Formula; Space group; Method; Result
monoclinic Sc₆PtSe₅; No. 12; r²SCAN; "Drude plasma energy ħΩ_p 1.40 eV; Fermi velocity vF (rms) 2.54 ×10⁵ m/s; product of resistivity and mean free path 68.1 ×10⁻¹⁶ Ω m²; minimum plasma frequency 1.34 eV; maximum Drude plasma frequency 1.50 eV; ρλ product along the best axis 58.2 ×10⁻¹⁶ Ω m²"
Sc6PtBi2; P-62m; r²SCAN; "Drude plasma energy ħΩ_p 2.13 eV; Fermi velocity vF (rms) 2.47 ×10⁵ m/s; product of resistivity and mean free path 28.2 ×10⁻¹⁶ Ω m²; minimum plasma frequency 1.49 eV; maximum Drude plasma frequency 3.02 eV; ρλ product along the best axis 14.4 ×10⁻¹⁶ Ω m²"
monoclinic Al₃AgSr₃; No. 12; r²SCAN; "Drude plasma energy ħΩ_p 2.60 eV; Fermi velocity vF (rms) 3.32 ×10⁵ m/s; product of resistivity and mean free path 25.8 ×10⁻¹⁶ Ω m²; minimum plasma frequency 1.85 eV; maximum Drude plasma frequency 2.91 eV; ρλ product along the best axis 20.8 ×10⁻¹⁶ Ω m²"
tetragonal AuPdY; No. 107; r²SCAN; "Drude plasma energy ħΩ_p 4.25 eV; Fermi velocity vF (rms) 5.45 ×10⁵ m/s; product of resistivity and mean free path 15.7 ×10⁻¹⁶ Ω m²; minimum plasma frequency 4.04 eV; maximum Drude plasma frequency 4.64 eV; ρλ product along the best axis 12.8 ×10⁻¹⁶ Ω m²"
orthorhombic Sc₅CAs₂; No. 55; r²SCAN; "Drude plasma energy ħΩ_p 2.10 eV; Fermi velocity vF (rms) 2.25 ×10⁵ m/s; product of resistivity and mean free path 27.8 ×10⁻¹⁶ Ω m²; minimum plasma frequency 1.44 eV; maximum Drude plasma frequency 2.70 eV; ρλ product along the best axis 17.9 ×10⁻¹⁶ Ω m²"
triclinic Cu₁₃Ni₂; No. 2; r²SCAN; "Drude plasma energy ħΩ_p 6.42 eV; Fermi velocity vF (rms) 6.86 ×10⁵ m/s; product of resistivity and mean free path 8.62 ×10⁻¹⁶ Ω m²; minimum plasma frequency 6.11 eV; maximum Drude plasma frequency 6.72 eV; ρλ product along the best axis 8.17 ×10⁻¹⁶ Ω m²"
Ir6Zn5Sn; Immm; r²SCAN; "Drude plasma energy ħΩ_p 6.19 eV; Fermi velocity vF (rms) 8.46 ×10⁵ m/s; product of resistivity and mean free path 11.3 ×10⁻¹⁶ Ω m²; minimum plasma frequency 6.03 eV; maximum Drude plasma frequency 6.45 eV; ρλ product along the best axis 10.4 ×10⁻¹⁶ Ω m²"
Gd2RuOsP2O2; P-4m2; r²SCAN; "Drude plasma energy ħΩ_p 2.93 eV; Fermi velocity vF (rms) 5.03 ×10⁵ m/s; product of resistivity and mean free path 30.5 ×10⁻¹⁶ Ω m²; minimum plasma frequency 0.37 eV; maximum Drude plasma frequency 3.58 eV; ρλ product along the best axis 20.5 ×10⁻¹⁶ Ω m²"
orthorhombic Au₄Sr₃Ge₄; No. 71; r²SCAN; "Drude plasma energy ħΩ_p 3.64 eV; Fermi velocity vF (rms) 4.94 ×10⁵ m/s; product of resistivity and mean free path 21.1 ×10⁻¹⁶ Ω m²; minimum plasma frequency 2.43 eV; maximum Drude plasma frequency 4.48 eV; ρλ product along the best axis 14.9 ×10⁻¹⁶ Ω m²"
hexagonal Ga₃Ti₄; No. 191; r²SCAN; "Drude plasma energy ħΩ_p 3.79 eV; Fermi velocity vF (rms) 4.82 ×10⁵ m/s; product of resistivity and mean free path 17.4 ×10⁻¹⁶ Ω m²; minimum plasma frequency 3.07 eV; maximum Drude plasma frequency 4.93 eV; ρλ product along the best axis 10.7 ×10⁻¹⁶ Ω m²"
CaMg14Zr; P4/mmm; r²SCAN; "Drude plasma energy ħΩ_p 3.63 eV; Fermi velocity vF (rms) 4.81 ×10⁵ m/s; product of resistivity and mean free path 19.6 ×10⁻¹⁶ Ω m²; minimum plasma frequency 3.42 eV; maximum Drude plasma frequency 3.72 eV; ρλ product along the best axis 18.5 ×10⁻¹⁶ Ω m²"
cubic In₂IrRh; No. 225; r²SCAN; "Drude plasma energy ħΩ_p 4.98 eV; Fermi velocity vF (rms) 5.12 ×10⁵ m/s; product of resistivity and mean free path 14.1 ×10⁻¹⁶ Ω m²"
orthorhombic MgYGe; No. 62; r²SCAN; "Drude plasma energy ħΩ_p 2.72 eV; Fermi velocity vF (rms) 3.71 ×10⁵ m/s; product of resistivity and mean free path 26.6 ×10⁻¹⁶ Ω m²; minimum plasma frequency 2.29 eV; maximum Drude plasma frequency 3.05 eV; ρλ product along the best axis 23.5 ×10⁻¹⁶ Ω m²"
tetragonal ordered Ta₀.₅Nb₀.₅Ir; No. 123; r²SCAN; "Drude plasma energy ħΩ_p 7.60 eV; Fermi velocity vF (rms) 7.04 ×10⁵ m/s; product of resistivity and mean free path 6.37 ×10⁻¹⁶ Ω m²; minimum plasma frequency 7.55 eV; maximum Drude plasma frequency 7.69 eV; ρλ product along the best axis 6.32 ×10⁻¹⁶ Ω m²"
hexagonal InTa₄GeC₂; No. 187; r²SCAN; "Drude plasma energy ħΩ_p 4.22 eV; Fermi velocity vF (rms) 5.40 ×10⁵ m/s; product of resistivity and mean free path 16.0 ×10⁻¹⁶ Ω m²; minimum plasma frequency 2.60 eV; maximum Drude plasma frequency 4.83 eV; ρλ product along the best axis 12.3 ×10⁻¹⁶ Ω m²"
monoclinic TiBiCaO₅; No. 14; r²SCAN; "Drude plasma energy ħΩ_p 0.74 eV; Fermi velocity vF (rms) 1.59 ×10⁵ m/s; product of resistivity and mean free path 158 ×10⁻¹⁶ Ω m²; minimum plasma frequency 0.30 eV; maximum Drude plasma frequency 0.95 eV; ρλ product along the best axis 102 ×10⁻¹⁶ Ω m²"
Fe5Ni7; C2/m; r²SCAN; "Drude plasma energy ħΩ_p 5.95 eV; Fermi velocity vF (rms) 4.93 ×10⁵ m/s; product of resistivity and mean free path 9.54 ×10⁻¹⁶ Ω m²; minimum plasma frequency 5.44 eV; maximum Drude plasma frequency 6.69 eV; ρλ product along the best axis 6.20 ×10⁻¹⁶ Ω m²"
monoclinic Mo₃V₆Ti; No. 11; r²SCAN; "Drude plasma energy ħΩ_p 3.51 eV; Fermi velocity vF (rms) 2.57 ×10⁵ m/s; product of resistivity and mean free path 11.7 ×10⁻¹⁶ Ω m²; minimum plasma frequency 3.16 eV; maximum Drude plasma frequency 3.75 eV; ρλ product along the best axis 10.9 ×10⁻¹⁶ Ω m²"
CuMnAm2O6; P21/c; r2SCAN+U; "Drude plasma energy ħΩ_p 0.53 eV; Fermi velocity vF (rms) 0.92 ×10⁵ m/s; product of resistivity and mean free path 188 ×10⁻¹⁶ Ω m²; minimum plasma frequency 0.36 eV; maximum Drude plasma frequency 0.76 eV; ρλ product along the best axis 106 ×10⁻¹⁶ Ω m²"
YNiRuGa2; I-4m2; r²SCAN; "Drude plasma energy ħΩ_p 4.08 eV; Fermi velocity vF (rms) 4.60 ×10⁵ m/s; product of resistivity and mean free path 14.2 ×10⁻¹⁶ Ω m²; minimum plasma frequency 3.80 eV; maximum Drude plasma frequency 4.59 eV; ρλ product along the best axis 11.4 ×10⁻¹⁶ Ω m²"
monoclinic Ir₂Mg₄B₃; No. 12; r²SCAN; "Drude plasma energy ħΩ_p 4.09 eV; Fermi velocity vF (rms) 5.86 ×10⁵ m/s; product of resistivity and mean free path 18.0 ×10⁻¹⁶ Ω m²; minimum plasma frequency 3.31 eV; maximum Drude plasma frequency 4.57 eV; ρλ product along the best axis 14.7 ×10⁻¹⁶ Ω m²"
orthorhombic PaPdBa₂S₅; No. 36; r2SCAN+rVV10; "Drude plasma energy ħΩ_p 1.65 eV; Fermi velocity vF (rms) 3.24 ×10⁵ m/s; product of resistivity and mean free path 58.8 ×10⁻¹⁶ Ω m²; minimum plasma frequency 0.13 eV; maximum Drude plasma frequency 2.55 eV; ρλ product along the best axis 25.1 ×10⁻¹⁶ Ω m²"
ZrTaS4; P2/m; r2SCAN+rVV10; "Drude plasma energy ħΩ_p 3.40 eV; Fermi velocity vF (rms) 5.11 ×10⁵ m/s; product of resistivity and mean free path 22.4 ×10⁻¹⁶ Ω m²; minimum plasma frequency 1.09 eV; maximum Drude plasma frequency 4.38 eV; ρλ product along the best axis 14.1 ×10⁻¹⁶ Ω m²"
ZrCoH3; Cmcm; r²SCAN; "Drude plasma energy ħΩ_p 2.04 eV; Fermi velocity vF (rms) 2.51 ×10⁵ m/s; product of resistivity and mean free path 34.7 ×10⁻¹⁶ Ω m²; minimum plasma frequency 1.69 eV; maximum Drude plasma frequency 2.37 eV; ρλ product along the best axis 25.5 ×10⁻¹⁶ Ω m²"